Formula  Symmetry  System  Method  Remark  Result
the reactant complex of the gas-phase protolysis Sc(acac)3 + CH3OH → Sc(CH3O)(acac)2 + Hacac  -  singlet; Hacac: acetylacetone (enol), acac: acetylacetonate  ωB97X-D3(BJ)  -  entropy at 298 K and 1 bar relative to the separated reactants -150.1 J/(mol K); total Hirshfeld charge on the first reactant's atoms 0.06 e
H-covered Ge(110)  -  reaction GaCl3(g) + H* → GaCl2* + HCl(g) (exchange with a surface group; the two bonds swap partners) at a surface Ge atom, 1.36 nm² cell  ωB97M-V//r²SCAN+rVV10  not checked against measurements  adsorption energy before reaction (negative if bound) -0.64 eV; reaction energy (from the separated reactants to the separated products) 0.07 eV; reaction energy (from the separated reactants to the adsorbed products, before desorption) -0.15 eV; desorption energy of the gaseous product 0.22 eV
C2 Si1 Ti3  P6$_3$/mmc  beryllium diffusion via vacancies, on Si's site, paired with a vacancy of Si  r2SCAN  this method missed its lab check; diffusion in real samples may be far faster  activation energy of diffusion with equilibrium vacancies (against bulk Si) 2.83 eV
cyclo[C(CH3)(SiI2)CHCHCHCH] adsorbed on Si-terminated ZrSi2(021) (axes c < a < b)  -  -  rev-vdW-DF2  some starts fell apart, so it may be short-lived  net Bader charge on the adsorbate -1.25 e; work function change on adsorption (one adsorbate per 0.92 nm²) -0.61 eV; highest harmonic wavenumber of the adsorbate 3116 cm-1